Simulation summary

| formula | space group | functional | result |
|---|---|---|---|
| NiRh2Ru2 | C2/c | r2SCAN | electric field gradient V_zz at Ni -1.16 ×10²¹ V/m²; η_Q(Ni) 0.67; Ni quadrupolar coupling constant C_Q (absolute value) 4.53 MHz; highest Ni NQR frequency 2.43 MHz; electric field gradient V_zz at Ru -1.89 ×10²¹ V/m²; η_Q(Ru) 0.63 |
| AuBaBi3 | Pmn21 | r2SCAN+rVV10 | electric field gradient V_zz at Ba 6.26 ×10²¹ V/m²; η_Q(Ba) 0.36; Ba quadrupolar coupling constant C_Q (absolute value) 35.7 MHz; highest Ba NQR frequency 18.2 MHz |
| C8H16CuIN4S2 | C2/c | r2SCAN+rVV10 | electric field gradient V_zz at Cu 9.59 ×10²¹ V/m²; η_Q(Cu) 0.66; Cu quadrupolar coupling constant C_Q (absolute value) 51.0 MHz; highest Cu NQR frequency 27.3 MHz; electric field gradient V_zz at S 21.1 ×10²¹ V/m²; η_Q(S) 0.18 |
| Al3Zn2Zr3 | Cmcm | r2SCAN | electric field gradient V_zz at Zn 3.22 ×10²¹ V/m²; η_Q(Zn) 0.43; Zn quadrupolar coupling constant C_Q (absolute value) 9.49 MHz; highest Zn NQR frequency 2.75 MHz |
| CaMoP2Ru | I-4m2 | r2SCAN | electric field gradient V_zz at Ca -2.72 ×10²¹ V/m²; η_Q(Ca) 0.00; Ca quadrupolar coupling constant C_Q (absolute value) 2.68 MHz; highest Ca NQR frequency 0.574 MHz; electric field gradient V_zz at Mo 9.15 ×10²¹ V/m²; η_Q(Mo) 0.00 |
| Cu6Mg6Zn | P6/mmm | r2SCAN | electric field gradient V_zz at Cu -5.22 ×10²¹ V/m²; η_Q(Cu) 0.52; Cu quadrupolar coupling constant C_Q (absolute value) 27.8 MHz; highest Cu NQR frequency 14.5 MHz; electric field gradient V_zz at Zn 2.12 ×10²¹ V/m²; η_Q(Zn) 0.00 |
| SrMg2ZnSi | I4mm | r2SCAN | electric field gradient V_zz at Si 1.06 ×10²¹ V/m²; η_Q(Si) 0.00 |
| AgCl8CrLi4 | Cmmm | r2SCAN+U | electric field gradient V_zz at Li 0.016 ×10²¹ V/m²; η_Q(Li) 0.51; Li quadrupolar coupling constant C_Q (absolute value) 0.016 MHz; highest Li NQR frequency 0.008 MHz; electric field gradient V_zz at Ag 3.25 ×10²¹ V/m²; η_Q(Ag) 0.12 |
| Al2NbV | P4/mmm | r2SCAN | electric field gradient V_zz at Nb 5.83 ×10²¹ V/m²; η_Q(Nb) 0.00; Nb quadrupolar coupling constant C_Q (absolute value) 45.1 MHz; highest Nb NQR frequency 7.52 MHz; electric field gradient V_zz at V 2.69 ×10²¹ V/m²; η_Q(V) 0.00 |
| Br6InNaTl2 | R-3 | r2SCAN+rVV10 | electric field gradient V_zz at In 0.56 ×10²¹ V/m²; η_Q(In) 0.00; In quadrupolar coupling constant C_Q (absolute value) 10.4 MHz; highest In NQR frequency 1.73 MHz; electric field gradient V_zz at Br 22.8 ×10²¹ V/m²; η_Q(Br) 0.00 |
| CaYZn3 | Cmcm | r2SCAN | electric field gradient V_zz at Ca -0.39 ×10²¹ V/m²; η_Q(Ca) 0.83; Ca quadrupolar coupling constant C_Q (absolute value) 0.387 MHz; highest Ca NQR frequency 0.077 MHz; electric field gradient V_zz at Y -3.92 ×10²¹ V/m²; η_Q(Y) 0.29 |
| FeGa5Sc | P4/mmm | r2SCAN | electric field gradient V_zz at Sc -0.90 ×10²¹ V/m²; η_Q(Sc) 0.00; Sc quadrupolar coupling constant C_Q (absolute value) 4.78 MHz; highest Sc NQR frequency 1.02 MHz; electric field gradient V_zz at Fe 1.96 ×10²¹ V/m²; η_Q(Fe) 0.00 |